Calculations on WSi2N4 (P63/mmc) with r²SCAN yield a theoretical E<sub>g</sub> of 2.46 eV.

With r²SCAN, we obtain for IrLaRu<sub>3</sub>Sb<sub>12</sub> (R-3, No. 148) a theoretical E<sub>g</sub> of 0.38 eV.